DFT results

We ran PBE (216 sites) on the NV⁻ center in diamond with Ge at the cap site under (+2, +2, −2)% strain and found that its D value is 1617 MHz, its isotropic hyperfine coupling of ¹³C at C1 is 116 MHz and its ¹³C hyperfine dipole–dipole term b at the C1 position is 32.3 MHz.
When MgLaI5 in Cmcm is calculated with r2SCAN+rVV10, the V/N is 38.0 Å^3/atom.
We ran r2SCAN meta-GGA on Ga2Ti2C in R-3m and found that its density is 5.54 g cm⁻³, its cohesive energy (E_coh) is 5.17 eV/atom and its density of states at the Fermi level is 0.428 per eV per atom.
When a ThSbCl(001) slab in P4/nmm is calculated with r2SCAN+D4, the work function φ is 4.81 eV.
When A15 V3Si in Pm-3n is calculated with r2SCAN meta-GGA, the calculated VBM–CBM gap is 0.00 eV. Experiment gives it a band gap of 0 eV (a metal, no gap).
We ran GGA-PBE on an IrZr2(211) slab in I4/mcm and found that its surface formation energy is 1.75 J m⁻².
When LaPb2F7 in Cm is calculated with r2SCAN meta-GGA, the V/N is 15.7 Å^3/atom.
When NaVO2(OH)2 in Pnma is calculated with DD-r2SCANH, the calculated VBM–CBM gap is 8.08 eV.